{"compound": "VWN2", "space_group": "P-62m", "method": "PET-OMAD-S (machine-learned potential)", "ΘD (elastic) [K]": 640.8}
{"compound": "NaZn₂AlSe₃S", "space_group": "Cm", "method": "MACE-MPA-0 (machine-learned potential)", "ΘD (elastic) [K]": 237.7}
{"compound": "Sr₂CrO₂Cl₂", "space_group": "I4/mmm", "method": "DFT (PBEsol)", "remark": "not the ground state", "ΘD (elastic) [K]": 382.9}
{"compound": "CsSrP", "space_group": "P4/nmm", "method": "DFT (LDA)", "ΘD (elastic) [K]": 159.7}
{"compound": "SrCaPI", "space_group": "R3m", "method": "DFT (PBEsol)", "ΘD (elastic) [K]": 245.9}
{"compound": "B₂NP", "space_group": "Pmc2₁", "method": "PET-OMat-S (machine-learned potential)", "ΘD (elastic) [K]": 1295}
{"compound": "GaAl4As5", "space_group": "I-4", "method": "GFN1-xTB (tight binding)", "ΘD (elastic) [K]": 309.7}
{"compound": "Ga3AlAs2Sb2", "space_group": "Cmm2", "method": "DFT (PBEsol)", "ΘD (elastic) [K]": 293.1}
{"compound": "Rh3PtGa2", "space_group": "P2/m", "method": "DFT (PBEsol)", "ΘD (elastic) [K]": 377.0}
{"compound": "FeB-type HfSi", "space_group": "Pnma", "method": "DFT (r2SCAN)", "ΘD (elastic) [K]": 409.9}
{"compound": "LuNi₄Sn", "space_group": "Cmmm", "method": "DFT (PBEsol)", "ΘD (elastic) [K]": 357.8}
{"compound": "Fr₆Te₂SeS", "space_group": "P3", "method": "PET-MAD-S 1.6 (machine-learned potential)", "ΘD (elastic) [K]": 80.58}